Simulation summary

Tl2NiSe2 (Pbam)
functional: r²SCAN+rVV10
magnetic moment: 0.00 Bohr magnetons per atom

Tl2Mo3Te3 (Cmcm)
functional: r²SCAN+rVV10
crystal density: 8.53 g/cm3
crystal binding energy relative to isolated atoms: 4.00 eV atom⁻¹
Fermi-level density of states: 0.537 per eV per atom

TiVB2 (Amm2)
functional: r²SCAN
mean atomic volume: 9.7 Å3/atom

Y3Pd2 (R-3)
functional: r²SCAN
square root of the Fermi-surface average of v_F²: 1.78 10⁵ m/s

AcInSe2 (R-3m)
functional: r²SCAN
crystal density: 6.06 g/cm3
signed distance to the hull of all other phases (positive above): 113 meV/atom
crystal binding energy relative to isolated atoms: 4.29 eV atom⁻¹

KAlSi2O6 (P21)
functional: r²SCAN, of the electrons alone, at long wavelengths
RI: 1.501
optical anisotropy Δn: 0.012
lab value: KAlSi2O6 (leucite, I41/a): refractive index = 1.509 (at 589 nm, 294 K); KAlSi2O6 (leucite, tetragonal, I41/a): size of the birefringence = 0.001 (at 589 nm, uniaxial positive)

Cs2SrTa2O7 (C2/c)
functional: r²SCAN
crystal density: 5.97 g/cm3
crystal binding energy relative to isolated atoms: 6.10 eV atom⁻¹

Rb2LiAlF6 (P4/mmm)
functional: r²SCAN
mean atomic volume: 13.7 Å3/atom

BaMn2P2 (I4/mmm)
functional: r²SCAN+rVV10
magnetic moment: 0.00 Bohr magnetons per atom

RbF2 (I4/mmm)
functional: r²SCAN+rVV10
pressure dependence of the mean index of refraction d⟨n⟩/dP: 27.18 10⁻³ per GPa
maximum stress-optic coefficient: 81.8 per TPa
maximum acousto-optical figure of merit n⁶p²/(ρv³) for longitudinal sound waves: 57.8 10⁻¹⁵ s³/kg
maximum Brillouin figure of merit n⁷p²/(ρv): 793.8 10⁻⁹ m² s/kg

Ti6In2H (P-3m1)
functional: r²SCAN
crystal density: 5.94 g/cm3
signed distance to the hull of all other phases (positive above): 30 meV/atom
crystal binding energy relative to isolated atoms: 4.15 eV atom⁻¹
Fermi-level density of states: 0.64 per eV per atom

TiO(C4O4) (P4)
functional: r²SCAN+rVV10
remark: without LO-TO splitting
top zone-centre optical mode: 1852 cm^-1